[r2SCAN+rVV10] BaBeTe2 in I-42d: net moment = 0.00 μB per atom
[r²SCAN] Ba3MnTa2O9 in P-3m1: energy of formation = -3.16 eV per atom
[r2SCAN+U] Lu7MgW4O24 in P1: bulk modulus = 168 GPa
[r2SCAN+U] Ga2MoO6 in P4_2/mnm: energy of formation = -1.99 eV per atom
[r²SCAN] ScHfW3C5 in Pmma: shear modulus = 221 GPa, Young's modulus = 538 GPa
[r2SCAN+rVV10] GeSi4C5 (20-21) surface in P6_3mc (remark: may be polar): surface energy = 2.89 J/m²
[r2SCAN+rVV10] Ba3Cr4P4 in I4/mmm: density = 4.62 g/cm³, energy above competing phases = 42 meV/atom, cohesive energy = 4.08 eV/atom, states at Fermi level = 0.52 per eV per atom
[HSEsol] GdFe15InSi15O48 in P1: density = 4.34 g/cm³, energy above competing phases = 27 meV/atom
[r2SCAN, against HSE06's band edges] ZnBeSnSiN4 in Pc, lithium on the beryllium site (Li_Be): dopant acceptor level above the valence-band top = 0.78 eV, defect's deepest level, from the nearer band edge = 0.78 eV
[r²SCAN] Al4Cr10O21 (02-21) surface in R3: surface energy = 2.18 J/m²
[r²SCAN] Lu2NiSi6 in Cmmm: density = 6.44 g/cm³, energy above competing phases = 93 meV/atom, cohesive energy = 5.06 eV/atom, states at Fermi level = 0.27 per eV per atom
[r²SCAN] Tb5ZrN6 (10-1) surface in C2/m: work function = 2.00 eV
[r2SCAN+U] β-HgCrO4: net moment = 0.00 μB per atom
[r²SCAN] NaSr23B8N24 in P4/mmm: energy of formation = -1.07 eV per atom
[r²SCAN] HfFe2Be3 in P6/mmm: bulk modulus = 136 GPa
[r²SCAN] CsPr3Ru4Ir4Sn2Si6 in P-4m2: volume = 20.3 Å³ per atom